Compound, Space group, System, Method, Remark, E_vac − E_CBM [eV], experiment
TlAlPAs, P3m1, "(11-20) surface, 10.3 Å film", DFT-PBEsol, -, 4.35, -
anduoite (ruthenium diarsenide), -, "(010) face, 12.3 Å thin film", DFT (r2SCAN), -, 4.82, -
monoclinic ordered Cd0.75Hg0.25S0.5Se0.5, Cm, "(010) face, 4.3 Å thin film", DFT-PBE, -, 3.91, -
ScBiSb2Se3Te3, Pm, "sheet, 1 layer", vdW-DF-C09, doubtful, 4.70, -
β-copper(I) gallium oxide, -, "(100) face, 10.7 Å thin film", BLYP, -, 4.61, -
magnesium telluride (MgTe), -, "(001) slab, about 12 Å thick, with sulfur in place of the outermost tellurium", HSE06@PBE, -, 3.29, -
In2SeS, -, sheet, DFT-PBEsol, -, 4.41, -
TiSn3S7Se, -, "neutral Se-on-S antisite (site 3 of 5) in a sheet, 36-atom cell", DFT-PBE, -, 5.92, -
2H-tungsten(IV) telluride, -, "2D form, 3L", DFT (r2SCAN), -, 3.69, -
rhombohedral ordered GaTe0.5Se0.5, R3m, "2D form, 3L", DFT (LDA), doubtful, 4.05, -
orthorhombic tridymite (SiO2), C2221, "(110) surface, 4.4 Å film", SCAN, -, 2.69, SiO2 (amorphous): electron affinity 0.9 eV (298 K)
orthorhombic ordered Ge0.5Si0.5O2, Cmmm, "(100) face, 12.1 Å thin film", DFT-PBE, -, 5.20, -
HgMg2SeTe2, Imm2, "(100) surface, 9.0 Å film", PBEsol+D3, -, 3.77, -
Hf3S5Se, -, 2D form, DFT (r2SCAN), -, 5.01, -
orthorhombic ordered W0.5Mo0.5S2, Pmma, "2D form, 1-layer", optB88-vdW, -, 4.38, -
arsenopyrite (iron arsenide sulfide), -, "(010) face, 5.6 Å thin film", DFT (r2SCAN), doubtful, 4.71, -
SnSiO4, Cmmm, "(010) surface, 12.8 Å film", HSE06@PBE, -, 5.12, -
orthorhombic tantalum(V) oxide (Ta2O5), Pmmn, "(010) face, 6.6 Å thin film", DFT (r2SCAN), -, 3.58, Ta2O5 (phase not stated): electron affinity 3.3 eV
trigonal GaAl2P3, P3m1, "(11-20) face, 5.8 Å thin film", HSE06@PBE, -, 4.92, -
A-type lutetium(III) oxide, P-3m1, "(0001) face, 11.4 Å thin film", DFT (LDA), -, 3.25, Lu2O3 (Ia-3): electron affinity 2 eV
antifluorite disodium sulfide, -, "(110) face, 9.3 Å thin film", DFT-PBE, -, 2.31, -
monoclinic ordered W0.5Mo0.5Te2, Cm, "2D form, 2L", HSE06@PBE, doubtful, 3.41, -
CuPt-ordered Ga0.5Al0.5As, R3m, "(11-20) face, 12.1 Å thin film", MS2, -, 4.23, -
A-type Y2O3, P-3m1, "(11-20) surface, 11.0 Å film", DFT (LDA), -, 1.86, Y2O3 (Ia-3): electron affinity 1.84 eV